First-principles data

compound; case; functional; remark; result
reaction NH3* → NH2* + H* on Ru(0001) precovered with 1.9 chd per nm²; 1.59 nm² cell, chd: 1,3-cyclohexadiene; rev-vdW-DF2; this method missed its lab check on clean surfaces' barriers; "energy barrier for the surface reaction from the adsorbed initial state 1.12 eV; ETS − E(separately adsorbed products) 1.43 eV"
the reaction MoCp(CO)* → Mo(CO)* + (Cp)* on Mo(110); -; r2SCAN+rVV10//rev-vdW-DF2; "the same calculation in rev-vdW-DF2 missed its lab check; close to its periodic image, so may depend on the cell's size"; energy barrier for the surface reaction from the adsorbed initial state 1.03 eV